compound & system & functional & remark & result \\
\hline
a bilayer of α-In2Se3 (fourfold side down) sliding from AbBcA BcCaB to AbBcA CaAbC stacking & sites lettered from the bottom, anions in capitals & r2SCAN+rVV10 & a layer's own planes slip at some shifts, so it may keep its form only by symmetry & lattice parameter fixed to that of the isolated monolayer 4.028 Å \\
4-layer stack of InSe in AbbA BccB CaaC BccB stacking & site letters run upward through the stack, cations lowercase and anions uppercase & r2SCAN+rVV10 & - & lattice parameter fixed to that of the isolated monolayer 4.005 Å \\
a 3-layer stack of WS2 in AbA BaB AbA stacking & sites lettered from the bottom, anions in capitals & r2SCAN+rVV10 & - & lattice parameter fixed to that of the isolated monolayer 3.173 Å \\
5-layer stack of BN in Ab Bc Ca Bc Cb stacking & site letters run upward through the stack, cations lowercase and anions uppercase & DFT (LDA) & not checked against measurements & lattice parameter fixed to that of the isolated monolayer 2.489 Å; dipole potential step (upper vacuum relative to lower vacuum) 147.7 mV; 2D sheet polarization normal to the plane (positive toward the top) 1.308 pC/m \\
a 3-layer stack of H-MoTe2 in AbA CaC AbA stacking & sites lettered from the bottom, anions in capitals & DFT (LDA) & not checked against measurements & lattice parameter fixed to that of the isolated monolayer 3.465 Å; dipole potential step (upper vacuum relative to lower vacuum) 0.0 mV; 2D sheet polarization normal to the plane (positive toward the top) 0.000 pC/m \\
antiparallel SnS2 bilayer undergoing an interlayer translation from the AbC AcB to the AbC BaC registry & under +4% biaxial strain, stacking listed bottom to top, anions in uppercase & DFT (LDA) & not checked against measurements & lattice constant (fixed at the monolayer value under this strain) 3.764 Å; Δ(V_vac,top − V_vac,bottom) -107.7 mV; switchable 2D polarisation (half the magnitude of the change in vertical dipole per unit area) 0.477 pC/m; potential energy barrier for sliding one layer over the other 31.50 meV per unit cell; sliding barrier per area ΔE/A 2.567 meV/Å^2; maximum interfacial shear stress between the sliding layers 606 MPa \\
5-layer WSe2 slab with the stacking sequence AbA-BaB-AcA-BaB-AbA & site letters run upward through the stack, cations lowercase and anions uppercase & DFT (LDA) & not checked against measurements & lattice parameter fixed to that of the isolated monolayer 3.252 Å; dipole potential step (upper vacuum relative to lower vacuum) 0.0 mV; 2D sheet polarization normal to the plane (positive toward the top) 0.000 pC/m \\
4-layer MoSe2 with AbA BcB AbA BcB stacking & site letters run upward through the stack, cations lowercase and anions uppercase & optB86b-vdW & not checked against measurements & lattice parameter fixed to that of the isolated monolayer 3.291 Å; per-interface interlayer cohesive energy 24.97 meV/Å^2; dipole potential step (upper vacuum relative to lower vacuum) -52.4 mV; 2D sheet polarization normal to the plane (positive toward the top) -0.464 pC/m \\
antiparallel bilayer of CdI2-type PbCl2 on InSe sliding from AbbA BaC to AbbA CbA stacking & stacking listed bottom to top, anions in uppercase, layers strained to a common in-plane lattice constant & rev-vdW-DF2 & not checked against measurements & lattice constant 4.101 Å; Δ(V_vac,top − V_vac,bottom) 38.1 mV; switchable 2D polarisation (half the magnitude of the change in vertical dipole per unit area) 0.168 pC/m \\
a 5-layer stack of MoS2 in AbA BcB AbA BcB CaC stacking & sites lettered from the bottom, anions in capitals & optB86b-vdW & not checked against measurements & lattice parameter fixed to that of the isolated monolayer 3.161 Å; per-interface interlayer cohesive energy 25.23 meV/Å^2; dipole potential step (upper vacuum relative to lower vacuum) -119.3 mV; 2D sheet polarization normal to the plane (positive toward the top) -1.056 pC/m \\
bilayer of α-In2Se3-type In2S3 (fourfold side up) on α-In2Se3-type In2S3 (fourfold side down) sliding from AbBcA BaCcB to AbBcA CbAaC stacking & site letters run upward through the stack, cations lowercase and anions uppercase & rev-vdW-DF2 & not checked against measurements; a layer's own planes slip at some shifts, so it may keep its form only by symmetry & lattice parameter fixed to that of the isolated monolayer 3.891 Å; Δ(V_vac,top − V_vac,bottom) -21.7 mV; switchable 2D polarisation (half the magnitude of the change in vertical dipole per unit area) 0.096 pC/m \\
a stack of WSe2, MoSe2 and WSe2 (bottom to top) in AbA BcB CaC stacking & sites lettered from the bottom, anions in capitals, strained to a common lattice & rev-vdW-DF2 & not checked against measurements & lattice constant 3.297 Å; per-interface interlayer cohesive energy 22.54 meV/Å^2; dipole potential step (upper vacuum relative to lower vacuum) -107.9 mV; 2D sheet polarization normal to the plane (positive toward the top) -0.955 pC/m \\
3L MoS2/WS2/WS2 (bottom → top, AbA BaB AbA) & stacking listed bottom to top, anions in uppercase, layers strained to a common in-plane lattice constant & optB86b-vdW & not checked against measurements & lattice constant 3.166 Å; per-interface interlayer cohesive energy 25.27 meV/Å^2; dipole potential step (upper vacuum relative to lower vacuum) 34.2 mV; 2D sheet polarization normal to the plane (positive toward the top) 0.303 pC/m \\
an α-In2Se3-type monolayer of Ga2S3 & at -4% biaxial strain, relaxed from a polar start, fourfold metal below and sixfold above & r2SCAN+rVV10 & not checked against measurements & lattice constant 3.449 Å; height difference h between the uppermost and lowermost atomic planes 6.05 Å; height of the middle anion above the metals' mean 0.308 Å; 2D sheet polarization normal to the plane (positive toward the top) -14.99 pC/m; out-of-plane electrostatic potential difference Δφ, vacuum above minus below -1.693 V; mean in-plane 2D stress (positive if tensile) -7.71 N/m \\
stack of α-In2Se3-type Ga2Se3 (fourfold side down), α-In2Se3-type Ga2Se3 (fourfold side down) and α-In2Se3-type Ga2Se3 (fourfold side up) (bottom to top) in AbBcA BcCaB CbAaC stacking & site letters run upward through the stack, cations lowercase and anions uppercase & optB86b-vdW & not checked against measurements & lattice parameter fixed to that of the isolated monolayer 3.800 Å \\
antiparallel HfS2 bilayer undergoing an interlayer translation from the AbC AcB to the AbC BaC registry & 1 GPa pressure applied perpendicular to the layers, first letter is the lowest site, anion sites in capitals & rev-vdW-DF2 & not checked against measurements & lattice parameter fixed to that of the isolated monolayer 3.617 Å; Δ(V_vac,top − V_vac,bottom) -100.2 mV; switchable 2D polarisation (half the magnitude of the change in vertical dipole per unit area) 0.443 pC/m; monolayer (1L) 2D stiffness C11 83.9 N/m; monolayer (1L) 2D stiffness C12 14.4 N/m \\